Calculated properties

At the r2SCAN+U level, AlMoO3 (P21/m) (at 300 K) shows a cubic anharmonic force as a percentage of the harmonic force at classical thermal displacements of 14, a percent 4-phonon contribution to τ⁻¹ of heat-carrying phonons of 4 and a percentage of lattice thermal conductivity from wave-like tunnelling of 1.
According to DFT-r2SCAN, Mg2SiO4 (Cmc2_1) (600 K) has a frequency at which the normalised accumulated lattice thermal conductivity reaches 50% of 135 cm^-1 and a frequency at which the normalised accumulated lattice thermal conductivity reaches 90% of 451 cm^-1.
According to r2SCAN+U and HSE06, InCrSbO6 (P4_2nm) has a strongest IR peak position of 430 cm^-1, an IR intensity of the most intense mode of 3189 km/mol, a total intensity of the IR-active modes of 11271 km/mol and an ωLO,max of 785 cm^-1.
At the r2SCAN+U and HSE06 level, MnGaTaO6 (P42nm) shows a longitudinal e_max of 0.42 C m⁻², a maximum longitudinal piezoelectric coefficient d33* of 1.4 pC/N, a largest shear piezoelectric strain coefficient of 3.2 pC/N, a magnitude of the hydrostatic piezoelectric coefficient dh of 1.0 pC/N, a max. longitudinal piezo voltage constant g of 6.7 mV m/N and a largest electromechanical coupling k_t² of 0.2 %.
According to HSE06 + SOC, Ca3SnH2 (Cmcm) has an intrinsic thermopower at 300 K of -231 μV/K, an intrinsic thermopower at 600 K of -206 μV/K and an intrinsic thermopower at 900 K of -199 μV/K.
At the r2SCAN + SOC level, hole-type charge carriers in Pb2HgO2Cl2 (C2/m) shows a maximum S²σ/τ at 300 K for abs(S) ≥ 100 μV/K of 4.8 ×10¹⁰ W/(m K² s).
At the PBEsol on HSE06 bands level, hole-type charge carriers in delafossite AgAlO2 (R-3m) (remark: The mobility isn't shown to be converged with the carriers' mesh of wavevectors; The power factor isn't converged with the carriers' mesh of wavevectors) shows a drift mobility at 300 K of 25 cm²/(V s), a weighted mobility (T = 300 K) of 670 cm²/(V s), a D(300 K) of 0.65 cm²/s, a τm(300 K) of 18 fs, a transport effective mass at 300 K of 1.3 m₀ and a multivalley density of states effective mass (300 K) of 9.0 m₀.
According to DFT-r2SCAN, LaTeF (P-6m2) has a static k value of 17.6.
According to HSE06 + SOC, conduction electrons in half-Heusler TaRuSb has a (S²σ/τ)_max at T = 300 K of 11 ×10¹⁰ W/(m K² s), a (S²σ/τ)_max at T = 600 K of 37 ×10¹⁰ W/(m K² s) and a (S²σ/τ)_max at T = 900 K of 67 ×10¹⁰ W/(m K² s).
According to PBEsol + SOC, Ta5Se2 (I4/mmm) has a superconducting energy gap of 0.18 meV, a relative spread of the superconducting gap of 110 %, a London magnetic penetration depth of 69 nm, a superconducting coherence length of 300 nm, a Sommerfeld constant γ including the electron-phonon factor (1 + λ) of 15 mJ/(K² mol of formula units) and a density of states at the Fermi level for both spins of 0.60 per eV per atom.
According to DFT-r2SCAN, MnV2Se4 (C2/m) (300 K) has a frequency at which the normalised accumulated lattice thermal conductivity reaches 50% of 63 cm^-1 and a frequency at which the normalised accumulated lattice thermal conductivity reaches 90% of 128 cm^-1.
At the DFT-r2SCAN level, Ho3ScO6 (R-3) shows a largest phonon frequency in the Brillouin zone of 663 cm^-1, a maximum longitudinal phonon frequency at the Gamma point of 648 cm^-1, an average phonon wavenumber of 326 cm^-1, a Debye temperature ΘD based on the mean phonon frequency ⟨ω⟩ of 626 K, a widest gap in the phonon density of states of 29 cm^-1 and a zero-point energy correction of 60.7 meV/atom.
According to DFT-r2SCAN, BaCaPb (Pnma) has a high-frequency dielectric constant ε∞ of 15.5, an ionic dielectric constant ε_ion of 11.5, a n of 3.94, a Δn of 0.144, a R (below Eg) of 0.354 and an electronic contribution to the polarizability of 23.1 Å³ per formula unit.
At the DFT-r2SCAN level, Ba2MgO3 (C2/c) shows a phonon contribution to the Helmholtz free energy (T = 50 K) of 47 meV/atom, a phonon contribution to the Helmholtz free energy (T = 100 K) of 44 meV/atom, a phonon contribution to the Helmholtz free energy (T = 200 K) of 29 meV/atom, a phonon contribution to the Helmholtz free energy (T = 298 K) of 4 meV/atom, a phonon contribution to the Helmholtz free energy (T = 600 K) of -110 meV/atom and a phonon contribution to the Helmholtz free energy (T = 1000 K) of -319 meV/atom.
According to r2SCAN + SOC, conduction electrons in YGa2BO6 (C2/c) has a Seebeck coefficient S at T = 600 K and doping concentration 1e+18 cm⁻³ of -487 μV/K, a Seebeck coefficient S at T = 600 K and doping concentration 1e+19 cm⁻³ of -291 μV/K and a Seebeck coefficient S at T = 600 K and doping concentration 1e+20 cm⁻³ of -120 μV/K.
According to r2SCAN+rVV10, Ag(O2)F (Cmcm) has a largest phonon frequency in the Brillouin zone of 1500 cm^-1.